Simulation summary

CaF2 (space group Fm-3m), Ta migration by the interstitial mechanism, path: the lowest for long-range travel, charge +2; DFT (r2SCAN) (remark: the supercell may bias an open shell's anisotropy; not checked against measurements); rate of change of the diffusion barrier with equibiaxial tensile strain in the (001) plane, lowest value over orientations: -145 meV/%; highest slope of migration energy vs. tensile biaxial strain in the (001) plane among hop orientations: -33 meV/%; (∂E_m/∂ε)_min over orientations, uniaxial stress along [110], tension positive: -72 meV/%; (∂E_m/∂ε)_max over orientations, uniaxial stress along [110], tension positive: 32 meV/%
hydroxylated α-Al2O3(0001), with 5.1 terminal OH and 5.1 bridging OH per nm², reaction O-H* + InMe3 → O-InMe2* + CH4 (first ligand exchange), 1.37 nm² supercell; r²SCAN+rVV10 (remark: this method missed its lab check on barriers); activation energy from the adsorbed state: 0.53 eV; E(TS) − E(separated reactants): -0.40 eV; ΔE‡_rev (adsorbed products → TS): 1.65 eV